DFT results

With r2SCANh, we obtain for Ba₇RhTa₁₆O₄₈ (space group P3̄1m) a calculated bandgap of 2.51 eV.

Calculations on Cu₂CrSe₄ (space group P4̄2m) with r2SCAN yield a r2SCAN high-frequency relative permittivity of 9.44.

Calculations on a (1 0 0)-oriented surface of CuCdIn₄ (space group P4/mcc) with r2SCAN (remark: on (100), nearest to In) yield a CO₂ dissociated-state energy with the fragments next to each other (r2SCAN meta-GGA) of 1.20 eV.

With r2SCAN, we obtain for Heusler Co₂MnGe a D_calc of 8.87 g/cc, an E_hull (compound itself excluded from the hull) of -44 meV atom⁻¹, a cohesive energy (E_coh) of 4.40 eV atom⁻¹ and a density of states at the Fermi energy of 0.31 per eV per atom.

With r2SCAN+rVV10, we obtain for a (1 0 0)-oriented surface of BaAu₂Sb₂ (space group P2₁/m) a surface energy of 0.69 J/m2.

With r2SCAN+D4, we obtain for TiSe3 (space group P21/m) a cell volume per atom of 21.9 A^3/atom.

Calculations on the (132) surface of Ho2Ni3Ga5 (space group Cmc21) with BEEF-vdW, on RPBE's structures yield a BEEF-vdW hydrogen adsorption energy E_ads of -0.35 eV, a CO adsorption energy (BEEF-vdW) of -1.60 eV and a difference in adsorption energies (H minus CO) at the BEEF-vdW level of 1.25 eV.

Calculations on Rb₃TlAu₆Se₅ (space group P31m) with G0W0 with spin-orbit coupling yield a calculated bandgap of 3.25 eV.